{"compound": "added Ni atom in a-MgSiO3", "system": "q = +2 e, Fermi level in mid-gap, arithmetic mean over the global-minimum sites of the cells", "method": "PBEsol on r2SCAN geometries", "remark": "not checked against measurements; a learned potential made the glass; the glass settled further in some cells", "solution energy (against bulk Ni) [eV]": 2.57, "solution energy (against a free Ni atom) [eV]": -2.89}
{"compound": "orthorhombic dimolybdenum carbide", "space_group": "Pbcn", "system": "Mg dopant on a Mo site (Mg_Mo)", "method": "PBEsol on r2SCAN geometries", "remark": "not checked against measurements", "solution energy (against bulk Mg and bulk Mo) [eV]": 0.88}
{"compound": "tetragonal titanium trialuminide", "space_group": "I4/mmm", "system": "one Ar atom captured by the Al monovacancy, most stable inequivalent Al site, Ar with 4 Ti + 8 Al neighbours, including the vacancy formation energy, gaseous Ar reference, Al removed to elemental Al", "method": "RPBE on rescaled r2SCAN geometries", "remark": "not checked against measurements", "solution energy (without zero-point energy) [eV]": 6.31, "solution energy (with zero-point energy from r2SCAN) [eV]": 6.34}
{"compound": "added Co atom in a-Sc2O3", "system": "q = -1 e, Fermi level in mid-gap, arithmetic mean over the global-minimum sites of the cells", "method": "r2SCAN+rVV10 on r2SCAN geometries", "remark": "not checked against measurements; a learned potential made the glass", "solution energy (against bulk Co) [eV]": 3.80, "solution energy (against a free Co atom) [eV]": -1.09}